HSE06 run on double perovskite barium zinc tungstate finished: calculated least direct gap = 4.64 eV, calculated band gap with spin-orbit coupling = 4.55 eV, density = 7.68 g/cm³, energy above competing phases = -4 meV/atom
HSE06 run on K2CO3 in P63/mmc finished: calculated least direct gap = 5.23 eV
HSE06 run on nickel(II) orthosilicate spinel finished: calculated least direct gap = 4.98 eV
HSE06 run on Sc2Zr5O13 in No. 146 finished: calculated least direct gap = 5.56 eV